First-principles data

We ran HSE06+D3 on alpha-krypton difluoride (at 1 GPa) and found that its atomic volume is 18.4 Å³ per atom. We ran PET-OMat-S (machine-learned potential) on ordered Ge₀.₂Si₀.₈C (No. 8) and found that its incompressibility is 198 GPa. We ran BLYP on Au₂AgSb (No. 123) and found that its electronic DOS in a window of about ±0.2 eV centered on the Fermi energy is 0.362 states/eV per atom, its average Fermi velocity is 9.311 10⁵ m/s, its elastic stiffness c11 is 78.36 GPa, its elastic stiffness c12 is 57.47 GPa, its elastic stiffness c13 is 70.40 GPa and its elastic stiffness c33 is 86.43 GPa. We ran r2SCAN+rVV10 on V₄ZrS₁₀ (No. 164) (-2% biaxial strain parallel to (0001)) and found that its electronic DOS in a window of about ±0.4 eV centered on the Fermi energy is 0.457 states/eV per atom, its spin polarization P close to the Fermi level is 74.94 %, its largest local magnetic moment (spin contribution) is 1.187 μB, its energy difference ΔE with respect to the unstrained lattice is 8.845 meV/atom and its average in-plane stress (tensile positive) is -3.706 GPa.